F-Si(111) with one Si-F bond on each topmost Si atom, recoil ejection of SiF from the surface, kick along the outward normal to the group SiF as a whole, which has 3 Si-Si bonds to the surface and whose Si lies 1.61 Å below the highest atom, 1.15 nm² cell at 0 K, one trajectory after a recoil of 7.628 eV | r2SCAN molecular dynamics | maximum retarding force on the recoiling SiF fragment: 4.64 eV/Å | Δz(SiF) at peak force: 1.11 Å | angle of departure from the surface normal as the recoiling SiF comes clear: 1 deg | in-plane COM kinetic energy of the outgoing SiF as it escapes the surface: 0.00 eV | internal kinetic energy E_kin,int of SiF on clearing the surface: 0.03 eV | instantaneous kinetic energy of the substrate atoms as the SiF breaks clear: 0.56 eV